With HSE06, we obtain for a Ge-for-Al substitution neighboring the Al vacancy in AlN (charge +1, spin 3/2, about Cs symmetry, nucleus: Al with 4 N at 1.87 to 1.89 Å, 1.88 Å from the atom with the most spin, mean of 2 alike) (remark: the isotropic part lacks core polarization) a principal ²⁷Al hyperfine coupling of smallest magnitude of -8.66 MHz, a principal ²⁷Al hyperfine coupling of second-largest magnitude of -9.68 MHz and an aluminum-27 A-tensor principal value with the largest magnitude of -9.90 MHz.
Calculations on a Ge-for-Al substitution neighboring a Hf-for-Al substitution in α-Al2O3 (charge -1, spin 1/2, about C3 symmetry, nucleus: Al with 6 O at 1.86 to 1.99 Å, 3.33 Å from the atom with the most spin) with HSE06 (remark: the isotropic part lacks core polarization) yield a principal ²⁷Al hyperfine coupling of smallest magnitude of -2.06 MHz, a principal ²⁷Al hyperfine coupling of second-largest magnitude of -5.00 MHz and an aluminum-27 A-tensor principal value with the largest magnitude of -5.00 MHz.